Ni8IrS8 (Fm-3m, No. 225) by r²SCAN -> principal EFG component Vzz at the Ni site -3.70 ×10²¹ V/m², ηQ(Ni) 0.00, magnitude of e²qQ/h at the Ni site 14.5 MHz, highest Ni NQR frequency 7.25 MHz, principal EFG component Vzz at the Ir site 0.00 ×10²¹ V/m²
MnSeO3 (Pnma, No. 62) by r2SCAN+U -> principal EFG component Vzz at the Mn site -2.68 ×10²¹ V/m², ηQ(Mn) 0.58, magnitude of e²qQ/h at the Mn site 21.4 MHz, highest Mn NQR frequency 6.06 MHz, principal EFG component Vzz at the Se site -36.2 ×10²¹ V/m², ηQ(Se) 0.08
Na2SeO3 (P21/c, No. 14) by r²SCAN -> principal EFG component Vzz at the Se site -35.0 ×10²¹ V/m², ηQ(Se) 0.03
CsBSe3 (P21/c, No. 14) by r2SCAN+rVV10 -> principal EFG component Vzz at the Cs site 5.75 ×10²¹ V/m², ηQ(Cs) 0.61, magnitude of e²qQ/h at the Cs site 0.477 MHz, highest Cs NQR frequency 0.098 MHz, principal EFG component Vzz at the B site -0.32 ×10²¹ V/m², ηQ(B) 0.07
K2CaRhO4 (P2/m, No. 10) by r²SCAN -> principal EFG component Vzz at the Ca site 4.70 ×10²¹ V/m², ηQ(Ca) 0.27, magnitude of e²qQ/h at the Ca site 4.64 MHz, highest Ca NQR frequency 0.986 MHz, principal EFG component Vzz at the Rh site 3.88 ×10²¹ V/m², ηQ(Rh) 0.35
BaMg2Au2Sn2 (R-3m, No. 166) by r²SCAN -> principal EFG component Vzz at the Ba site 0.85 ×10²¹ V/m², ηQ(Ba) 0.00, magnitude of e²qQ/h at the Ba site 4.82 MHz, highest Ba NQR frequency 2.41 MHz, principal EFG component Vzz at the Mg site 0.95 ×10²¹ V/m², ηQ(Mg) 0.00
Li2CoBr4 (P2/m, No. 10) by r2SCAN+U -> principal EFG component Vzz at the Co site 8.03 ×10²¹ V/m², ηQ(Co) 0.23, magnitude of e²qQ/h at the Co site 81.5 MHz, highest Co NQR frequency 17.4 MHz
Y2VZnN (P4/mmm, No. 123) by r²SCAN -> principal EFG component Vzz at the Zn site -0.02 ×10²¹ V/m², principal EFG component Vzz at the N site -3.41 ×10²¹ V/m², ηQ(N) 0.00, magnitude of e²qQ/h at the N site 1.69 MHz, highest N NQR frequency 1.26 MHz
C6H4F2O (P212121, No. 19) by r2SCAN+rVV10 -> principal EFG component Vzz at the O site 15.6 ×10²¹ V/m², ηQ(O) 0.94, magnitude of e²qQ/h at the O site 9.63 MHz, highest O NQR frequency 2.57 MHz
Y6Sn2ON (Fm-3m) by r²SCAN -> principal EFG component Vzz at the Y site -11.0 ×10²¹ V/m², ηQ(Y) 0.00, principal EFG component Vzz at the Sn site 0.00 ×10²¹ V/m², principal EFG component Vzz at the O site 0.00 ×10²¹ V/m², principal EFG component Vzz at the N site 0.00 ×10²¹ V/m²
Ca6AuIn2 (P42/mnm, No. 136) by r²SCAN -> principal EFG component Vzz at the In site -7.02 ×10²¹ V/m², ηQ(In) 0.26, magnitude of e²qQ/h at the In site 131 MHz, highest In NQR frequency 21.7 MHz
TiVSe2I2 (Imm2, No. 44) by r2SCAN+rVV10 -> principal EFG component Vzz at the Ti site 2.91 ×10²¹ V/m², ηQ(Ti) 0.54, magnitude of e²qQ/h at the Ti site 17.4 MHz, highest Ti NQR frequency 3.62 MHz, principal EFG component Vzz at the V site 3.00 ×10²¹ V/m², ηQ(V) 0.94